crystal, case, method, result
α-cristobalite SiO2(101) with 2.4 OSiMe3 and 2.4 OH per nm², "recoil ejection of H from the surface, kick along the outward normal to the H atom, which has 1 H-C bond to the surface and is outermost, 1.63 nm² cell at 0 K, one trajectory after a recoil of 5.152 eV", r2SCAN molecular dynamics, site-projected magnetic moment of the H (atomic spheres) at 1.83 fs 0.00 μB; site-projected magnetic moment of the H (atomic spheres) at 4.37 fs 0.22 μB; site-projected magnetic moment of the H (atomic spheres) at 8.33 fs 0.33 μB; site-projected magnetic moment of the H (atomic spheres) at 13.99 fs 0.37 μB; site-projected magnetic moment of the H (atomic spheres) at 20.91 fs 0.38 μB
H/W(110) at a coverage of 28.3 atoms/nm², "recoil ejection of H from the surface, PKA: outermost H with 1 H–W bond to the surface, E_PKA = 2.563 eV, direction: outward normal, cell: 0.85 nm², temperature: 0 K, one trajectory", r2SCAN molecular dynamics, site-projected magnetic moment of the H (atomic spheres) at 2.6 fs 0.00 μB; site-projected magnetic moment of the H (atomic spheres) at 6.39 fs 0.24 μB; site-projected magnetic moment of the H (atomic spheres) at 12.83 fs 0.34 μB; site-projected magnetic moment of the H (atomic spheres) at 22.17 fs 0.37 μB; site-projected magnetic moment of the H (atomic spheres) at 31.54 fs 0.38 μB
Si(100)-(2×1):H with one H per dimer Si atom, "recoil ejection of H from the surface, kick 25° from the outward normal at a random open azimuth to the H atom, which has 1 H-Si bond to the surface and is outermost, 1.18 nm² cell at 0 K, one trajectory after a recoil of 3.866 eV", r2SCAN molecular dynamics, site-projected magnetic moment of the H (atomic spheres) at 2.46 fs 0.00 μB; site-projected magnetic moment of the H (atomic spheres) at 5.25 fs 0.00 μB; site-projected magnetic moment of the H (atomic spheres) at 10.78 fs 0.34 μB; site-projected magnetic moment of the H (atomic spheres) at 18.32 fs 0.37 μB; site-projected magnetic moment of the H (atomic spheres) at 27.14 fs 0.38 μB
"initially bare Cu(111), then modified (added H: 4.6 per nm²)", "recoil ejection of H from the surface, kick along the outward normal to the H atom, which has 3 H-Cu bonds to the surface and is outermost, 0.66 nm² cell at 0 K, one trajectory after a recoil of 2.782 eV", r2SCAN molecular dynamics, site-projected magnetic moment of the H (atomic spheres) at 2.41 fs 0.00 μB; site-projected magnetic moment of the H (atomic spheres) at 5.31 fs 0.00 μB; site-projected magnetic moment of the H (atomic spheres) at 9.61 fs 0.28 μB; site-projected magnetic moment of the H (atomic spheres) at 15.12 fs 0.34 μB
β-Si3N4(0001) with 6.0 Cl and 6.0 NH per nm², "recoil ejection of H from the surface, kick along the outward normal to the H atom, which has 1 H-N bond to the surface and lies 1.01 Å below the highest atom, 1.50 nm² cell at 0 K, one trajectory after a recoil of 5.4 eV", r2SCAN molecular dynamics, site-projected magnetic moment of the H (atomic spheres) at 43.84 fs 0.38 μB